Simulation summary

At the DFT (PBEsol) level, monoclinic Bi2Ni2Pd2Zr3P2 (space group Pm) shows a volume per atom of 18 Å³/atom.
At the BEEF-vdW level, rhombohedral VBiCl6 (space group R-3) (uniaxial strain ∥ [0001]: +1%) shows a volume per atom of 27 Å³/atom.
At the DFT (PBEsol) level, hexagonal Ag3Ca3As2Sb (space group P-62m) (remark: without LO-TO splitting) shows a top zone-centre optical mode of 233 1/cm.
At the DFT (PBEsol) level, tetragonal RhFe2Zr3 (space group P4/mmm) shows a ΔEf of -0.4 eV per atom.
According to DFT (PBEsol), ScCuZnAl (space group F-43m) has an elastic constant C44 of 76.51 GPa, a ν (Hill average) of 0.290, a polycrystalline longitudinal sound velocity of 5.643 km/s, an aggregate shear-wave velocity VS of 3.070 km/s and a Debye temperature from elastic constants of 413.3 K.
According to r2SCAN meta-GGA, IrAg2CuAl4 (space group P3m1) (+0.5% biaxial strain in the (0001) plane) has a lattice strain Δd/d0 of the (0001) planes of -0.450 %.
At the r2SCAN meta-GGA level, cubic CrSrF6 (space group Fm-3m) (remark: doubtful: the run may have ended in a false, metastable or unconverged electronic or spin state) shows a mean density of states in a window of roughly ±0.2 eV centred on EF of 0.980 states/eV per atom.
At the DFT-LDA level, orthorhombic Ga2BPAs2 (space group Imm2) (biaxial ε∥ = +3%, (001) plane) (remark: doubtful: the gap is so narrow that the bands may be inverted) shows a hole effective mass mh* harmonically averaged over directions of 0.167 m0.